{"compound": "Sr2TiRuO6", "space_group": "I4/m", "system": "+1.5% uniaxial strain along [001]", "method": "PBEsol", "density of states within about 0.2 eV of the Fermi energy [states/eV per atom]": 0.278, "spin polarisation near the Fermi level [%]": -56.18, "maximum local spin moment [μ_B]": 1.336, "strain energy [meV atom⁻¹]": 1.861, "stress along the uniaxial loading direction (positive for tension) [GPa]": 3.664}
{"compound": "VMn3O8", "space_group": "R-3m", "system": "+2.25% uniaxial strain along [11-20]", "method": "PBE+D3(BJ)", "density of states within about 0.4 eV of the Fermi energy [states/eV per atom]": 0.298, "maximum local spin moment [μ_B]": 2.909, "strain energy [meV atom⁻¹]": 4.781, "stress along the uniaxial loading direction (positive for tension) [GPa]": 6.425}